Calculated properties

Formula  Symmetry  Method  Remark  Result
Cd2TeS  P-4m2  HSE06+SOC  -  electrical conductivity per relaxation time σ/τ of the undoped material at 600 K 3.4e-05 ×10¹⁸ per Ω m s; electrical conductivity per relaxation time σ/τ of the undoped material at 900 K 0.0029 ×10¹⁸ per Ω m s
Cu4HfTe4  No. 121  r2SCAN+rVV10  -  F_vib including zero-point energy at 50 K 22 meV atom⁻¹; F_vib including zero-point energy at 100 K 16 meV atom⁻¹; F_vib including zero-point energy at 200 K -10 meV atom⁻¹; F_vib including zero-point energy at 298 K -47 meV atom⁻¹; F_vib including zero-point energy at 600 K -204 meV atom⁻¹; F_vib including zero-point energy at 1000 K -473 meV atom⁻¹
SrLaInO4  No. 29  DFT-r2SCAN  -  total (electronic + ionic) dielectric constant 17.8
half-Heusler NdPdBi  -  r2SCAN+SOC  The undoped crystal's own electrons and holes change the coefficient by 10 μV/K or more up to 10¹⁹ per cm³ at 300 K, up to 10¹⁹ at 600 K and up to 10²⁰ at 900 K, and the second set's often at heavier doping and lower temperature too. Those values, of which some even have their sign reversed, hang on the gap, and on giving electrons and holes the same relaxation time. In the DFT code and without spin-orbit coupling, HSE06 gives these bands a gap of 0.35 eV  Seebeck coefficient at zero doping and T = 300 K 40 uV/K; Seebeck coefficient at zero doping and T = 600 K -4 uV/K; Seebeck coefficient at zero doping and T = 900 K -22 uV/K